Computed values

[LAK on r2SCAN geometries] am-InGaZnO₄, In atom (bonded to 5 O; to 6 O without the defect; 2.35 Å from the defect) at an O vacancy (charge +2; the missing O was bonded to 2 In and 2 Zn; nearest metals Zn at 2.1 Å, In at 2.3 Å, In at 2.4 Å, Zn at 2.6 Å and Ga at 3.2 Å) (remark: such values missed their lab check, which had only other elements; a learned potential made the glass): indium-115 quadrupolar coupling C_Q = 208 MHz